Simulation summary

Crystal	Symmetry	System	Theory	Remark	Result
KRbAl2Te4	P2/m	-	r²SCAN+D3(BJ)	-	directional harmonic mean hole mass ⟨1/m_h*⟩⁻¹ 1.011 m_e
Ba4SrTe5	R-3m	under uniaxial strain of +3.6% in the [0001] direction	MS-PBEl	-	calculated direct gap E_g,dir 2.423 eV
TlNaTeBr4Cl2	C2	-	LDA	doubtful: it relaxed to a cell whose proportions differ from the given one's by over 8%	ΔH_f -1.0 eV per atom
WV2C2	R-3m	on the lattice of TiV2C2	r2SCAN	without LO-TO splitting	top zone-centre optical mode 649 1/cm